Calculated properties

Task: estimate the DD-r²SCAN result for the tin–tin complex (Sn_Hf–Sn_Hf) in monoclinic hafnium(IV) oxide (lowest-energy structure taken separately for each charge) (remark: not checked against measurements).
Answer: lowest of the three principal elastic dipole components, charge -2, Fermi level pinned to the VBM (positive = lattice dilation) 14.5 eV, elastic dipole P_mid (intermediate eigenvalue, positive for outward expansion of the crystal), charge -2, E_F = VBM 19.8 eV and most positive principal value of the elastic dipole tensor for charge state -2, Fermi level pinned at the VBM (positive for an expansive defect) 33.2 eV

Q: What does HSE give for the phosphorus–vacancy complex (P_Si–V_Zr) in zircon-type ZrSiO₄ (charge 0, spin 1/2, about C1 symmetry, nucleus: Zr with 8 O at 1.97 to 2.38 Å, 2.38 Å from the atom with the most spin) (remark: this charge is never the stable one; the isotropic part lacks core polarization)?
A: The ⁹¹Zr dipolar hyperfine term T (A∥ = a_iso + 2T) is 0.32 MHz.

Task: estimate the rev-vdW-DF2 result for the band of the bend of OH bonded to Hf and Si (one mode per cell) at the reacting site after the step Hf-O-H* + Ti(OMe)4 → Hf-O-Ti(OMe)3* + MeOH (earlier: HfCl4 binds at O-H and loses Cl as HCl, then H2O replaces the grafted group's Cl with OH, releasing HCl (three times)) on α-cristobalite SiO2(101) with 4.9 single silanols per nm² (1.6 nm² cell) (remark: not checked against measurements; the product may have lower forms).
Answer: infrared intensity per cell for polarization perpendicular to the surface 0.5 km/mol

Q: What does RPBE on rescaled rev-vdW-DF2 geometries give for F out-diffusion at Sc-terminated ScSi(010) (axes c < a < b, weakest-bound atom of a 10.3 F atoms/nm² adlayer (6 per cell), others kept on the surface, from its most stable site 2.15–4.3 Å deep to its most stable site within 2.15 Å below the surface) (remark: not checked against measurements; a whole plane shifted sideways, so it may depend on the slab's size; the saddle leads to a state with a displaced host atom; the saddle leads to a state with another adatom moved)?
A: The overall activation energy (no ZPE) is 0.88 eV.